DFT results

With PBEsol on HSE06 geometries, we obtain for Mo on C's site in C (Fd-3m) (charge +1, spin 1/2, about C2v symmetry, nucleus: C with 4 C at 1.52 to 1.55 Å, 3.97 Å from the atom with the most spin, mean of 4 alike) an isotropic ¹³C hyperfine coupling a of 1.84 MHz, an axial ¹³C hyperfine coupling b (A∥ = a + 2b) of 0.54 MHz and a net spin on the atom (in its Voronoi cell) of 0.002 electrons. Calculations on a defect pair of a vanadium-on-silicon substitution and an aluminum-on-silicon substitution in 4H-silicon carbide (P6₃mc) (4H polytype, charge -1, spin 1/2, on the hexagonal site of Si and the quasi-cubic site of Si, about Cs symmetry, nucleus: C with 3 Si at 1.86 to 1.88 Å and 1 V at 1.98 Å, 1.98 Å from the atom with the most spin) with r²SCAN on HSE06 geometries (remark: in a test radical the isotropic part was over 25% off the all-electron value) yield an isotropic ¹³C hyperfine coupling a of -16.2 MHz and an axial ¹³C hyperfine coupling b (A∥ = a + 2b) of -1.08 MHz.